1. Sr<sub>2</sub>InSn (Fm-3m): r2SCAN elastic stiffness C11 38.1 GPa, elastic stiffness C12 29.6 GPa, elastic stiffness C44 29.2 GPa
2. La<sub>3</sub>Cu<sub>2</sub>Ag<sub>4</sub> (C2/m): r2SCAN elastic stiffness C11 84.8 GPa, elastic stiffness C12 65.0 GPa, elastic stiffness C13 46.9 GPa, elastic stiffness C22 103 GPa, elastic stiffness C23 62.7 GPa, elastic stiffness C33 83.9 GPa
3. PrMg<sub>2</sub>Cu<sub>9</sub> (P6<sub>3</sub>/mmc): r2SCAN elastic stiffness C11 168 GPa, elastic stiffness C12 78.6 GPa, elastic stiffness C13 76.6 GPa, elastic stiffness C33 178 GPa, elastic stiffness C44 42.7 GPa
4. Sc<sub>4</sub>Mg<sub>3</sub>Sn (R-3m): r2SCAN elastic stiffness C11 124 GPa, elastic stiffness C12 35.5 GPa, elastic stiffness C13 16.5 GPa, elastic stiffness C33 144 GPa, elastic stiffness C44 28.6 GPa, elastic stiffness C14 -25.9 GPa
5. Sr<sub>3</sub>In<sub>2</sub>Ga<sub>3</sub> (Cmcm): r2SCAN elastic stiffness C11 77.4 GPa, elastic stiffness C12 29.3 GPa, elastic stiffness C13 22.0 GPa, elastic stiffness C22 75.0 GPa, elastic stiffness C23 19.7 GPa, elastic stiffness C33 75.5 GPa
6. CaYAu<sub>2</sub>Ga<sub>4</sub> (Amm2): r2SCAN elastic stiffness C11 140 GPa, elastic stiffness C12 73.3 GPa, elastic stiffness C13 39.9 GPa, elastic stiffness C22 165 GPa, elastic stiffness C23 48.9 GPa, elastic stiffness C33 177 GPa
7. BaPd<sub>2</sub>Se<sub>4</sub> (P2<sub>1</sub>/m): r²SCAN+rVV10 elastic stiffness C46 -3.9 GPa
8. Ti<sub>7</sub>Cl<sub>16</sub> (P2<sub>1</sub>/c): r²SCAN+U elastic stiffness C11 37.2 GPa, elastic stiffness C12 5.5 GPa, elastic stiffness C13 10.3 GPa, elastic stiffness C22 24.2 GPa, elastic stiffness C23 9.2 GPa, elastic stiffness C33 26.4 GPa